Simulation summary

Within r2SCAN with spin–orbit coupling, p-type conduction in Bi2Ge2O7 [C2/m] is found to have a thermopower S with 1e+18 carriers/cm³ at 900 K of 722 uV/K, a thermopower S with 1e+19 carriers/cm³ at 900 K of 524 uV/K, a thermopower S with 1e+20 carriers/cm³ at 900 K of 327 uV/K and a thermopower S with 1e+21 carriers/cm³ at 900 K of 146 uV/K.
Within HSE06 with spin–orbit coupling, p-type conduction in MgGaAlTeSe3 [P1] is found to have a thermopower S with 1e+18 carriers/cm³ at 900 K of 754 uV/K, a thermopower S with 1e+19 carriers/cm³ at 900 K of 555 uV/K, a thermopower S with 1e+20 carriers/cm³ at 900 K of 358 uV/K and a thermopower S with 1e+21 carriers/cm³ at 900 K of 168 uV/K.
Within r2SCAN with spin–orbit coupling, p-type conduction in Ag6SiO4(SeO4) [I4_1/amd] (remark: The undoped crystal's own electrons and holes change the coefficient by 10 μV/K or more up to 10²⁰ per cm³ at 300 K, up to 10²⁰ at 600 K and up to 10²¹ at 900 K, and the second set's often at heavier doping and lower temperature too. Those values, of which some even have their sign reversed, hang on the gap, and on giving electrons and holes the same relaxation time. r2SCAN can close a real gap. HSE06 gives these bands a gap of 0.81 eV) is found to have a thermopower S with 1e+18 carriers/cm³ at 900 K of -79 uV/K, a thermopower S with 1e+19 carriers/cm³ at 900 K of -75 uV/K, a thermopower S with 1e+20 carriers/cm³ at 900 K of -26 uV/K and a thermopower S with 1e+21 carriers/cm³ at 900 K of 70 uV/K.
Within r2SCAN with spin–orbit coupling, negative charge carriers (e⁻) in K6Si2O7 [P2_1/c] is found to have a thermopower S with 1e+18 carriers/cm³ at 900 K of -545 uV/K, a thermopower S with 1e+19 carriers/cm³ at 900 K of -348 uV/K and a thermopower S with 1e+20 carriers/cm³ at 900 K of -165 uV/K.